With DFT (r2SCAN), we obtain for BiCuSr (space group I4_1md, #109) a volume of 28.0 Å³ per atom.
Calculations on H6InRb3 (space group Fm-3m, #225) (at the lattice parameters of Rb3RhH6) with DFT (r2SCAN) yield a static dielectric constant of 9.8.